Compound; Space group; Case; Theory; Result
rhombohedral AuGaO2; R-3m; -; r2SCAN; incompressibility 179 GPa
Co4GaGe3; R3; double counting: fixed, kelvin: 600; r²SCAN+DMFT at 600 K with a fixed double counting; smaller of the magnetic-ion shares of the valence and conduction band edge states in DMFT, taken as 0 when no gap exists or a wide band sets it 0.00 %
high-BaSi2O5; -; -; HSE06; calculated bandgap energy 6.6 eV
hexagonal ScZr; P-6m2; -; r2SCAN; mean atomic volume 24 Å3/atom
Fe6Ga2Al; C2/m; -; r2SCAN; magnetic moment per atom 1.7 Bohr magnetons per atom
BaMg4Si3; P4/mmm; (113) surface; r2SCAN; vacuum work function 3.5 eV
Sr2MnSi2O7; P-421m; -; r2SCAN; "largest altermagnetic band splitting 0.00 eV; mean altermagnetic band splitting 0.000 eV; energy of the lowest non-altermagnetic order relative to the lowest altermagnetic order 0.0 meV per magnetic atom"
Ca4Sb2Te; I-42d; -; r²SCAN+rVV10; magnetic moment per atom 0.0 Bohr magnetons per atom
tetragonal Tc2Ge; I4/mmm; -; the RPA on the volume (on r²SCAN's orbitals); RPA equilibrium volume 13.96 Å3/atom
orthorhombic Ti3CSb; Imma; -; r2SCAN; mean atomic volume 15 Å3/atom
cubic BaCd; Pm-3m; -; r2SCAN; magnetic moment per atom 0.0 Bohr magnetons per atom
rhombohedral Ti2Ni2Be15; R-3m; -; r2SCAN; "shear modulus 128 GPa; Young's modulus E 294 GPa"
orthorhombic K2GeTeO6; Imma; -; r2SCAN; mean atomic volume 13 Å3/atom
B19 MoRh; Pmma; -; r2SCAN; mean atomic volume 14 Å3/atom
orthorhombic SiSe; Cmc2_1; -; evGW0; calculated bandgap energy 1.4 eV
L10 TiGa; -; -; the RPA on formation and cohesion (on r²SCAN's orbitals); cohesive energy in the random-phase approximation 4.16 eV per atom